Simulation summary

r2SCAN run on Sn2SiS4 (space group P21/c) finished: calculated band gap = 2.09 eV [experiment: band gap = 2.0 eV (monoclinic)]
MACE-MPA-0 (machine-learned potential) run on Hf3TiO8 (space group P2/m), +0.5% biaxial strain in the (100) plane finished: energy relative to the unstrained cell = 0.556 meV/atom, mean in-plane stress, positive in tension = 1.463 GPa
PBE run on IrCu2Al (space group Cmmm) finished: density = 10.76 g/cm³, mean distance to the nearest neighbour = 2.555 Å, lattice constant a = 5.110 Å, lattice constant b = 7.354 Å, lattice constant c = 2.843 Å, mean distance from the Ir site to its 12 nearest neighbours = 2.668 Å
LDA run on Pt2NiGe2 (space group Amm2), at 2.5 GPa finished: density of states within about 0.2 eV of the Fermi level = 0.424 states/eV per atom
LDA run on LiAg7 (space group Fm-3m), in the LiPt7 lattice finished: mean distance to the nearest neighbour = 2.723 Å, mean distance from the Ag site to its 12 nearest neighbours = 2.723 Å
PBE run on Sr2RuSnO6 (space group I4/m), uniaxially strained by -1.6% along [001] finished: density of states within about 0.2 eV of the Fermi level = 0.352 states/eV per atom, spin polarisation near the Fermi level = -99.74 %, largest spin moment on one atom = 1.413 μB, energy relative to the unstrained cell = 2.105 meV/atom, uniaxial stress, positive in tension = -3.694 GPa
r2SCAN run on InAlB2N4 (space group Pm), (010)-plane biaxial strain: +1% finished: electron effective mass = 0.35 m_e
PBE run on PbZn5SeTe5 (space group P3m1) finished: density = 5.597 g/cm³, mean distance to the nearest neighbour = 2.671 Å, lattice constant a = 4.338 Å, lattice constant c = 22.77 Å, mean distance from the Zn site to its 4 nearest neighbours = 2.654 Å